low-density amorphous InGaZnO4 (4.75 g/cm³), O atom (bonded to 1 In, 1 Ga and 1 Zn; 3.48 Å from the defect) at interstitial H (charge -1; as a hydroxyl; nearest metals Zn at 2.4 Å, In at 2.6 Å, In at 2.6 Å, In at 2.9 Å and Zn at 3.2 Å)
functional: LAK on r2SCAN geometries
remark: such values missed their lab check; a learned potential made the glass; it may ionize in a larger cell; metals trap two of the electrons, and in HSE06 such forms are almost never as stable as charge +1
¹⁷O quadrupolar coupling constant C_Q: 5.71 MHz

amorphous In-Ga-Zn oxide (In:Ga:Zn = 2:1:1), O atom (bonded to 2 In and 1 Ga; to 3 In and 1 Ga without the defect; 3.90 Å from the defect) at interstitial H (charge -1; as H on metal; nearest metals In at 1.7 Å, Zn at 2.3 Å, Ga at 3.0 Å, In at 3.4 Å and In at 3.4 Å)
functional: LAK on r2SCAN geometries
remark: such values missed their lab check; a learned potential made the glass; usually not the lowest form at this charge
¹⁷O quadrupolar coupling constant C_Q: -2.52 MHz

amorphous phase of In-Ga-Zn-O with 3:1:1 cation stoichiometry, O atom (bonded to 2 In and 1 Zn at 1.95 to 2.07 Å), defect-free, quenched sample 4
functional: r2SCAN with semicore states
remark: such values missed their lab check; a learned potential made the glass
¹⁷O quadrupolar coupling constant C_Q: 4.61 MHz